Computed values

formula, system, method, length of the newly formed Ti-O bond in the product [Å]
hydroxylated hexagonal La₂O₃(0001) with a surface OH concentration of 10.0 × 10¹⁴ cm⁻², "reaction O-H* + Ti(NMe2)4 → O-Ti(NMe2)3* + HNMe2 (first ligand exchange), 1.20 nm² surface cell", r2SCAN+rVV10, 1.75